Q: What does r2SCAN+rVV10 give for a surface Ni atom (bonded to 6 Al and 4 Ni, and to Cl of the adsorbate; 0.1 Å below the adsorbate-free surface's top heavy atom; one of 2 alike) beside adsorbed atomic Cl on bare NiAl(110) surface (coverage 1.08 per nm²)?
A: The shortest Ni-Al bond distance is 2.39 Å, the maximum Ni–Al bond length is 2.61 Å, the smallest bond length d(Ni–Ni) is 2.79 Å, the maximum Ni–Ni bond length is 2.88 Å and the Ni(surface)-Cl(adsorbate) bond distance is 2.46 Å.